Task: estimate the LAK ΔSCF on r2SCAN geometries result for an O atom (neighbours Zn at 1.97 Å (which has 4 O), In at 2.18 Å (5 O), In at 2.20 Å (6 O), In at 2.25 Å (6 O)) in amorphous indium gallium zinc oxide with an atomic ratio of In:Ga:Zn = 5:1:3 (defect-free quenched configuration #5) (remark: not checked against measurements; a learned potential made the glass).
Answer: core-electron binding energy shift ΔCEBE of O 1s from the O mean in the defect-free film -0.19 eV

Q: What does HSE06 ΔSCF give for an O atom (bonded to 3 Al at 1.83 to 1.87 Å; 2.4 Å from the defect's centre; 4.7 Å into the amorphous Al2O3 from the interface) at an O vacancy (charge +2; 3.7 Å into the amorphous Al2O3 from the interface) in a stack of amorphous SiO$_{2}$ with an amorphous Al$_{2}$O$_{3}$ overlayer (remark: atoms' shifts narrowly missed their lab check; one small model of the interface; includes a wider rearrangement of the stack)?
A: The defect-induced shift in the O 1s binding energy of the same atom is 1.06 eV.

Q: What does HSE06 ΔSCF on r2SCAN geometries give for $\mathrm{In_{Ga}}$–$\mathrm{Zr_{Ga}}$ in β-gallium(III) oxide (charge +1, on the Ga site with 6 O at 1.94 to 2.07 Å, atom: O with 2 Ga at 1.88 to 2.12 Å, 1 Zr at 2.13 Å and 1 In at 2.23 Å, 2.1 Å from the defect) (remark: such values missed their lab check)?
A: The O 1s BE shift referenced to the same crystallographic site in the pristine host is 0.40 eV and the O 1s core-level binding energy shift relative to the average over O sites in the perfect crystal is 0.50 eV.

Task: estimate the HSE06 ΔSCF on r2SCAN geometries result for the O atom (of those within 4 Å) whose 1s level changes most at an O vacancy holding one H (charge +1) in amorphous Ga-Zn oxide (Ga:Zn = 1:5) (remark: not checked against measurements; a learned potential made the glass; without the cell's charged background, about 0.2 eV higher per unit of positive charge; some sites include a lasting rearrangement of the glass).
Answer: O 1s core-level shift (CLS) averaged over 22 sites and referenced to the mean O binding energy in the defect-free film 0.15 eV, O 1s BE shift vs. the defect-free film's O mean (lowest of 22 sites) -0.69 eV, shift in O 1s core-electron binding energy (ΔCEBE) from the O average of the film without defects, maximum of 22 sites 0.96 eV, average O 1s BE shift for the 7 sites with 1 Ga and 2 Zn nearest neighbors (vs. the O mean in the defect-free film) -0.11 eV, average O 1s BE shift for the 7 sites with 1 Ga and 3 Zn nearest neighbors (vs. the O mean in the defect-free film) 0.65 eV and O 1s core-level shift (CLS) averaged over the 4 sites with 3 Zn as bonded neighbours and referenced to the mean O binding energy in the defect-free film -0.53 eV

Q: What does HSE06 ΔSCF give for an O atom (bonded to 2 Hf at 1.89 to 2.06 Å with an angle of 132°; 3.4 Å from the defect's centre; 3.2 Å into the amorphous HfO2 from the SiO2/HfO2 interface nearest the channel's lower face) at interstitial H (charge -1; 3.7 Å into the amorphous HfO2 from the SiO2/HfO2 interface nearest the channel's lower face) in a stack of HfO$_{2}$/SiO$_{2}$ bilayer on (110) silicon (remark: atoms' shifts narrowly missed their lab check; one small model of the interface; includes a wider rearrangement of the stack; includes this model's interface dipole)?
A: The O 1s CLS vs. the average BE in the interior of the defect-free a-SiO$_{2}$ layer atop the channel is -2.84 eV.

Task: estimate the LAK ΔSCF on r2SCAN geometries result for an O atom (of a hydroxyl; neighbours Zn at 1.91 Å (which has 5 O), In at 2.15 Å (6 O), In at 2.59 Å (6 O); H at 0.999 Å; 1.0 Å from the defect) at interstitial H (charge -1; as a hydroxyl; nearest metals Zn at 2.3 Å, In at 2.4 Å, In at 2.5 Å, In at 3.0 Å and In at 3.2 Å) in amorphous indium gallium zinc oxide with an atomic ratio of In:Ga:Zn = 3:1:1 (remark: a learned potential made the glass; it may ionize in a larger cell; metals trap two of the electrons, and in HSE06 such forms are almost never as stable as charge +1; without the cell's charged background, about 0.2 eV higher per unit of positive charge).
Answer: core-electron binding energy shift ΔCEBE of O 1s from the O mean in the defect-free film 0.86 eV

Q: What does r2SCAN ΔSCF on HSE06 geometries give for an added O atom (bonded to 3 Si at 1.78 to 1.85 Å; 1.5 Å into the 4H-SiC from the interface at the Si face (0001) of 4H-SiC) at a regular C-C bond with added O (charge +2; 0.9 Å into the 4H-SiC from the interface at the Si face (0001) of 4H-SiC) in a stack of polar-face SiO$_{2}$/4H-SiC interface model 4 (remark: atoms' shifts narrowly missed their lab check; one small model of the interface; atoms move off their sites; the passivant doesn't stay bonded at the defect; a bond of the stack has broken; the named bond stays whole, and another breaks; includes this model's interface dipole)?
A: The oxygen 1s binding energy minus its average over the interior of the amorphous SiO$_{2}$ lacking the defect is 1.57 eV.

Task: estimate the LAK ΔSCF on r2SCAN geometries result for an O atom (bonded to 1 H at 0.99 Å, 1 Ti at 2.04 Å and 2 Hf at 2.25 to 2.51 Å; bonded to the added H; 2.2 Å into the monoclinic HfO2(010) from the electrode's outer plane) at interstitial H (2.1 Å into the monoclinic HfO2(010) from the electrode's outer plane) in a stack of TiN(001)/monoclinic HfO$_{2}$(010)/TiN(001) capacitor with excess oxygen (7.5 atoms/nm²) (remark: atoms' shifts narrowly missed their lab check; one small model of the interface; the shift's zero is unsure by a few tenths of an eV).
Answer: oxygen 1s core-electron binding energy relative to its average between 3 and 5.5 Å from the metal in defect-free monoclinic HfO$_{2}$(010) 0.62 eV

Task: estimate the r2SCAN ΔSCF result for an O atom (of a hydroxyl; neighbours Zn at 1.94 Å (which has 4 O), Zn at 2.08 Å (4 O), Zn at 2.20 Å (4 O); H at 0.968 Å; 0.97 Å from the defect) at interstitial H (charge +1; as a hydroxyl; nearest metals Zn at 2.3 Å, Zn at 2.4 Å, Zn at 2.4 Å, Zn at 2.6 Å and Ga at 3.6 Å) in amorphous GaZnO_x (Ga/Zn = 1/1) (remark: a learned potential made the glass; without the cell's charged background, about 0.2 eV higher per unit of positive charge).
Answer: core-electron binding energy shift ΔCEBE of O 1s from the O mean in the defect-free film 1.70 eV

Q: What does r2SCAN ΔSCF on HSE06 geometries give for an O atom (bonded to 2 Si at 1.70 to 1.71 Å and 1 Hf at 2.43 Å; 1.6 Å from the defect's centre; 0.5 Å into the amorphous SiO2 from the interface) at an O vacancy (charge +2; 0.6 Å into the amorphous SiO2 from the interface) in a stack of m-phase HfO$_{2}$(001) on an amorphous SiO$_{2}$ layer (remark: atoms' shifts narrowly missed their lab check; one small model of the interface; atoms move off their sites; includes this model's interface dipole)?
A: The O 1s binding energy shift with respect to the average peak position within the monoclinic HfO$_{2}$ without the defect is 3.21 eV.

Q: What does r2SCAN ΔSCF give for an O atom (of a hydroxyl; neighbours Zn at 1.98 Å (which has 4 O), In at 2.27 Å (5 O), In at 2.31 Å (5 O); H at 0.988 Å; 0.99 Å from the defect) at two interstitial H from a split H2 (charge 0; as one H on metal and a hydroxyl; the metals nearest to either H are Zn at 1.6 Å, Zn at 2.5 Å, In at 2.6 Å, In at 2.6 Å and In at 2.8 Å) in amorphous In-Ga-Zn oxide (In:Ga:Zn = 1:1:2) (remark: a learned potential made the glass)?
A: The core-electron binding energy shift ΔCEBE of O 1s from the O mean in the defect-free film is 1.00 eV.

Q: What does r2SCAN ΔSCF give for an O atom (of a hydroxyl; neighbours Zn at 2.02 Å (which has 4 O), Ga at 2.10 Å (5 O), Zn at 2.28 Å (3 O); H at 0.967 Å; 0.97 Å from the defect) at interstitial H (charge -1; as a hydroxyl; nearest metals Zn at 2.3 Å, Zn at 2.5 Å, Ga at 2.6 Å, Ga at 2.6 Å and Zn at 2.7 Å) in amorphous indium gallium zinc oxide with an atomic ratio of In:Ga:Zn = 1:3:6 (remark: a learned potential made the glass; it may ionize in a larger cell; metals trap two of the electrons, and in HSE06 such forms are almost never as stable as charge +1; without the cell's charged background, about 0.2 eV higher per unit of positive charge)?
A: The core-electron binding energy shift ΔCEBE of O 1s from the O mean in the defect-free film is 0.97 eV.

Q: What does r2SCAN ΔSCF give for an O atom (neighbours In at 2.09 Å (which has 4 O), In at 2.11 Å (6 O), In at 2.29 Å (5 O), In at 2.49 Å (7 O); 2.86 Å from the defect) at an O vacancy holding two H (charge 0; as two H on metals; the missing O was bonded to 2 In and 2 Ga; nearest metals In at 1.9 Å, Ga at 2.1 Å, In at 2.1 Å, Ga at 2.9 Å and Ga at 3.4 Å) in amorphous InGaO_x (In/Ga = 2/1) (remark: not checked against measurements; a learned potential made the glass; includes a lasting rearrangement of the glass)?
A: The core-electron binding energy shift ΔCEBE of O 1s from the O mean in the defect-free film is -0.84 eV.

Task: estimate the PBEsol ΔSCF on r2SCAN+rVV10 geometries result for an O atom (in C3NiO3; bonded to C; one of 3 alike) of the adsorbed product of the step Ni(CO)4 → Ni(CO)3* + CO on hydroxylated α-Al$_{2}$O$_{3}$(0001) slab carrying 15.3 bridging OH groups per square nanometer of surface (surface concentration Γ = 0.73 nm⁻²) (remark: not checked against measurements; the product may have lower forms; less sure, as electrons probably drifted into a level that the hole pulls down).
Answer: O 1s core-level shift (CLS) from the line of O bound to C in gas-phase Ni(CO)$_{4}$ -2.17 eV

Task: estimate the PBEsol ΔSCF on r2SCAN+rVV10 geometries result for an O atom (in C2H6GaO3; bonded to 2 O) of the adsorbed product of the step O-GaMe2* + O3 → O-GaMe(OOOMe)* (earlier: GaMe3 binds at O-H and loses Me as CH4) on SiO$_{2}$(101) (α-cristobalite, single SiOH: 4.9 nm⁻²) (surface concentration Γ = 0.61 nm⁻²) (remark: not checked against measurements; the product may have lower forms; less sure, as electrons probably drifted into a level that the hole pulls down).
Answer: O 1s BE shift relative to gas-phase O$_{3}$, O bonded to 2 O -7.11 eV

Q: What does PBEsol ΔSCF on r2SCAN geometries give for an O atom (bonded to 2 Mo at 1.97 to 2.08 Å and 1 La at 2.21 Å; bonded to the added La; 1.3 Å outside the electrode's outer plane) at La on Mo's site (1.6 Å into the amorphous SiO2 from the electrode's outer plane) in a stack of Mo(110)–amorphous SiO$_{2}$–Mo(110) junction with O added at an areal density of 1.8 nm⁻² (remark: atoms' shifts narrowly missed their lab check; one small model of the interface; the stack has a lower, rebuilt form; includes a wider rearrangement of the stack; atoms move off their sites)?
A: The defect-induced shift in the O 1s binding energy of the same atom is -0.16 eV, the initial-state part of the defect-induced O 1s BE shift (same atom, with vs. without the defect) is -0.36 eV and the final-state contribution to the O 1s core-level shift relative to the same atom without the defect is 0.20 eV.

Q: What does r2SCAN ΔSCF on HSE06 geometries give for an O atom (bonded to 3 Al at 1.78 to 1.93 Å; 4.3 Å from the defect's centre; 5.1 Å into the amorphous Al2O3 from the other interface) at an O vacancy (charge +2; 4.2 Å into the amorphous Al2O3 from the interface) in a stack of amorphous Al$_{2}$O$_{3}$ with an amorphous HfO$_{2}$ overlayer (remark: atoms' shifts narrowly missed their lab check; one small model of the interface; includes a wider rearrangement of the stack)?
A: The defect-induced shift in the O 1s binding energy of the same atom is 1.80 eV.

Task: estimate the r2SCAN ΔSCF on r2SCAN+rVV10 geometries result for an O atom (in HO2; bonded to O, and to Hf of the surface) of reacted O3 (split into HO2 (with H from the slab, on Hf) and H2NO (with NH2 from the slab, with no bond to the surface)) on aminated m-HfO$_{2}$(001) with 3.8 bridging NH$_{2}$/nm² and 3.8 bridging OH/nm² (surface concentration Γ = 0.95 nm⁻²) (remark: not checked against measurements; the surface is metastable, as it has a lower form; other products may be lower).
Answer: O 1s BE shift (reference: O attached to O in O$_{3}$ vapor) -4.78 eV, O 1s initial-state shift vs O bound to O in gaseous O$_{3}$ -2.01 eV and final-state part of ΔBE(O 1s) vs. O bonded to O in O$_{3}$(g) -2.77 eV

Task: estimate the LAK ΔSCF on r2SCAN geometries result for an O atom (of a hydroxyl; neighbours Ga at 1.91 Å (which has 4 O), In at 2.29 Å (6 O), In at 2.52 Å (4 O); H at 0.997 Å; 1.0 Å from the defect) at interstitial H (charge -1; as a hydroxyl; nearest metals Ga at 2.3 Å, Ga at 2.3 Å, Ga at 2.7 Å, In at 2.8 Å and In at 2.9 Å) in amorphous In-Ga-Zn oxide (In:Ga:Zn = 2:3:1) (remark: a learned potential made the glass; metals trap two of the electrons, and in HSE06 such forms are almost never as stable as charge +1; without the cell's charged background, about 0.2 eV higher per unit of positive charge).
Answer: core-electron binding energy shift ΔCEBE of O 1s from the O mean in the defect-free film 1.92 eV

Task: estimate the HSE06 ΔSCF result for an O atom (bonded to 3 Zr at 2.02 to 2.65 Å; 5.3 Å from the defect's centre; 5.2 Å into the amorphous ZrO2 from the other interface) at an O vacancy (charge +2; 1.8 Å into the amorphous ZrO2 from the interface) in a stack of amorphous ZrO2 on amorphous Al2O3 (remark: atoms' shifts narrowly missed their lab check; one small model of the interface; includes a wider rearrangement of the stack).
Answer: defect-induced shift in the O 1s binding energy of the same atom 0.54 eV

Q: What does HSE06 ΔSCF on r2SCAN geometries give for an O atom (neighbours Ga at 1.86 Å (which has 5 O), Ga at 1.89 Å (5 O), In at 2.11 Å (6 O)) in amorphous InGaO_x (In/Ga = 1/5) (defect-free quenched configuration #4) (remark: not checked against measurements; a learned potential made the glass)?
A: The core-electron binding energy shift ΔCEBE of O 1s from the O mean in the defect-free film is -0.57 eV.

Task: estimate the r2SCAN ΔSCF on HSE06 geometries result for an O atom (bonded to 3 Ga at 1.93 to 2.04 Å; 3.7 Å from the defect's centre; 4.0 Å into the amorphous InGa3Zn2O8 from the other interface) at an O vacancy with added 2 H (charge +4; 6.2 Å into the amorphous InGa3Zn2O8 from the interface) in a stack of amorphous HfO2 on amorphous InGa3Zn2O8 (remark: atoms' shifts narrowly missed their lab check; one small model of the interface; includes a wider rearrangement of the stack; atoms move off their sites; the passivant doesn't stay bonded at the defect).
Answer: defect-induced shift in the O 1s binding energy of the same atom 0.95 eV

Task: estimate the r2SCAN ΔSCF on r2SCAN+rVV10 geometries result for an O atom (in C11H20O2; bonded to C, and to Si of the surface; accepting an H bond from O) of reacted 2,2,6,6-tetramethyl-3,5-heptanedione (enol) (inserted into a surface Si-N bond) on amorphous Si$_{3}$N$_{4}$ slab terminated by NH$_{2}$ (4.3 nm⁻²) and NH (4.3 nm⁻²) (surface concentration Γ = 0.43 nm⁻²) (remark: not checked against measurements; one small patch, and a learned potential made the glass; the surface is metastable, as it has a lower form; other products may be lower).
Answer: core-level O 1s binding-energy shift (relative to O bonded to C in gaseous Hthd) -1.32 eV, initial-state part of the O 1s shift (relative to O bonded to C in gaseous Hthd) -0.39 eV and final-state (screening) part of the O 1s shift (relative to O bonded to C in gaseous Hthd) -0.93 eV

Q: What does PBEsol ΔSCF on HSE06 geometries give for an O atom (bonded to 3 Al at 1.76 to 1.84 Å; 4.5 Å from the defect's centre; 2.4 Å into the amorphous Al2O3 from the interface) at an O vacancy (charge +2; 4.3 Å into the amorphous Al2O3 from the interface) in a stack of Si(001)–Al$_{2}$O$_{3}$ interface (remark: atoms' shifts narrowly missed their lab check; one small model of the interface; includes a wider rearrangement of the stack; an unsure alignment)?
A: The defect-induced shift in the O 1s binding energy of the same atom is 0.88 eV, the initial-state part of the defect-induced O 1s BE shift (same atom, with vs. without the defect) is 0.87 eV and the final-state contribution to the O 1s core-level shift relative to the same atom without the defect is 0.01 eV.

Task: estimate the HSE06 ΔSCF result for an O atom (bonded to 1 Si at 1.66 Å and 1 Al at 1.70 Å with an angle of 148°; 3.3 Å from the defect's centre; 1.2 Å into the amorphous Al2SiO5 from the interface at the N face (000-1) of GaN) at an N dangling bond (backed by three Ga) with O in place of the N (charge 0; 1.2 Å into the GaN from the interface at the N face (000-1) of GaN) in a stack of Al$_{2}$SiO$_{5}$-covered GaN(0001) (remark: atoms' shifts narrowly missed their lab check; one small model of the interface).
Answer: defect-induced shift in the O 1s binding energy of the same atom -0.08 eV

Task: estimate the PBEsol ΔSCF on HSE06 geometries result for an O atom (bonded to 1 H at 1.01 Å, 1 Zn at 1.99 Å and 2 Hf at 2.13 to 2.66 Å; bonded to the added H; 0.4 Å into the amorphous HfO2 from the interface) at a Zn vacancy with added H (charge -1; 1.4 Å into the amorphous InGaZn4O7 from the interface) in a stack of amorphous InGaZn$_{4}$O$_{7}$ with an amorphous HfO$_{2}$ overlayer (remark: atoms' shifts narrowly missed their lab check; one small model of the interface; includes a wider rearrangement of the stack; the passivant doesn't stay bonded at the defect).
Answer: oxygen 1s binding energy minus its average over the interior of the amorphous HfO$_{2}$ lacking the defect 1.09 eV, O 1s binding energy shift due to initial-state effects, relative to the line averaged over the interior of the amorphous HfO$_{2}$ before the defect is introduced 0.66 eV and core-hole relaxation contribution to the O 1s chemical shift vs. the defect-free a-HfO$_{2}$ interior average 0.43 eV

Task: estimate the PBEsol ΔSCF on HSE06 geometries result for an O atom (bonded to 3 Al at 1.77 to 1.81 Å; 4.1 Å from the defect's centre; 4.4 Å into the amorphous Al2O3 from the interface at the C face (000-1) of 4H-SiC) at an O vacancy (charge +2; 2.1 Å into the amorphous Al2O3 from the interface at the C face (000-1) of 4H-SiC) in a stack of Al2O3 on 4H-SiC(0001) (remark: atoms' shifts narrowly missed their lab check; one small model of the interface; includes a wider rearrangement of the stack).
Answer: defect-induced shift in the O 1s binding energy of the same atom 1.76 eV, initial-state part of the defect-induced O 1s BE shift (same atom, with vs. without the defect) 1.75 eV and final-state contribution to the O 1s core-level shift relative to the same atom without the defect 0.01 eV

Q: What does r2SCAN ΔSCF on HSE06 geometries give for an O atom (bonded to 2 Al at 1.85 to 1.94 Å, 1 Hf at 2.32 Å and 1 Zr at 2.34 Å; 2.4 Å from the defect's centre; 0.3 Å into the amorphous Al2O3 from the interface) at an O vacancy (charge -1; spin moment 1 μB; at the interface) in a stack of o-phase Hf$_{0.5}$Zr$_{0.5}$O$_{2}$(100) on an amorphous Al$_{2}$O$_{3}$ layer (remark: atoms' shifts narrowly missed their lab check; one small model of the interface; the alloy is an ordered stand-in; the mean of any spin-split line)?
A: The defect-induced shift in the O 1s binding energy of the same atom is -0.22 eV.

Task: estimate the r2SCAN ΔSCF result for an O atom (neighbours Zn at 1.94 Å (which has 4 O), Zn at 2.03 Å (5 O), In at 2.11 Å (5 O), Zn at 2.11 Å (3 O); 2.76 Å from the defect) at interstitial H (charge -1; as H on metal; nearest metals Zn at 1.6 Å, Zn at 1.9 Å, In at 2.2 Å, Zn at 3.0 Å and In at 3.4 Å) in amorphous InZnO_x (In/Zn = 1/2) (remark: not checked against measurements; a learned potential made the glass; usually not the lowest form at this charge; without the cell's charged background, about 0.2 eV higher per unit of positive charge).
Answer: core-electron binding energy shift ΔCEBE of O 1s from the O mean in the defect-free film 0.13 eV

Task: estimate the HSE06 ΔSCF on HSE06+D3(BJ) geometries result for an O atom (bonded to 3 Hf at 2.03 to 2.24 Å; 2.1 Å from the defect's centre; 1.3 Å into the amorphous HfO2 from the interface) at an O vacancy (charge 0; 1.5 Å into the amorphous HfO2 from the interface) in a stack of non-crystalline HfO$_{2}$ on top of a single WSe$_{2}$ monolayer (remark: atoms' shifts narrowly missed their lab check; one small model of the interface).
Answer: defect-induced shift in the O 1s binding energy of the same atom 0.53 eV

Task: estimate the PBEsol ΔSCF on r2SCAN+rVV10 geometries result for an O atom (in CO2; bonded to C, and to Si of the surface) of reacted CO2 (inserted into a surface Si-Si bond) on Si(100)-2×1 surface saturated with H–Si–Si–NH$_{2}$ dimers, all oriented the same way within a row (surface concentration Γ = 0.85 nm⁻²) (remark: not checked against measurements; other products may be lower).
Answer: O 1s core-level shift (CLS) from the line of O bound to C in gas-phase CO$_{2}$ -5.15 eV

Task: estimate the PBEsol ΔSCF on r2SCAN+rVV10 geometries result for a surface O atom (bonded to 3 La, and to Al of the adsorbate; 0.7 Å below the adsorbate-free surface's top heavy atom) beside the adsorbed product of the step O-H* + AlEt3 → O-AlEt2* + C2H6 on hydroxylated (0001) surface of hexagonal La$_{2}$O$_{3}$ with 10.0 OH groups per nm² (surface concentration Γ = 0.83 nm⁻²) (remark: its lab check passed, but had no case like this; one of several forms of this termination; the surface is metastable, as it has a lower form; the substrate's O line converged slowly; the product may have lower forms; a little less sure, as it converged slowly).
Answer: binding energy offset of the oxygen 1s photoemission peak from the substrate's own peak 0.56 eV